{"compound": "amorphous SiO2 film surface with an areal OH density of 4.1/nm²", "system": "bis(ethylbenzene)molybdenum adsorbed on a full inhibitor layer of bis(dimethylamino)dimethylsilane (bound by SiMe2(NMe2)2 + H* → SiC4H12N* + C2H7N; 2.1 per nm²), cell footprint 1.45 nm²", "method": "rev-vdW-DF2//r²SCAN+rVV10", "remark": "not checked against measurements; one patch of a glass that a learned potential made; the slab has a lower form", "ΔE_ads for the molecularly adsorbed state (negative = stable) [eV]": -0.61}